Computed values

| formula | theory | remark | result |
|---|---|---|---|
| reaction Mo(CH2CHCH2)Cp(CO)2* + O* → Mo(CH2CHCH2)Cp(CO)* + CO2* on Mo(321) | harmonic transition-state theory on RPBE//rev-vdW-DF2 | the barrier may be far too high, as the path may not begin at the reactant's lowest pose; only an estimate, as no saddle converged | log10 of the forward rate constant in s⁻¹ (200 °C, per site at unit coverages) -19.8; log10 of the forward rate constant in s⁻¹ (300 °C, per site at unit coverages) -13.8; log10 of the forward rate constant in s⁻¹ (400 °C, per site at unit coverages) -9.7; log10 of the backward rate constant in s⁻¹ (300 °C, per site at unit coverages) -12.7 |
| the reaction cyclo[C(CH2CH3)(O)CHCHCHCHCH]* → cyclo[C(CH2CH3)(O)CHCCHCHCH]* + H* on Ru(0001) | harmonic transition-state theory on r2SCAN+rVV10//rev-vdW-DF2 | the same calculation in rev-vdW-DF2 missed its lab check on barriers | log10 of the forward rate constant in s⁻¹ (200 °C) 5.7; log10 of the forward rate constant in s⁻¹ (300 °C) 7.0; log10 of the forward rate constant in s⁻¹ (400 °C) 8.0; log10 of the backward rate constant in s⁻¹ (300 °C, per site at unit coverages) 8.2 |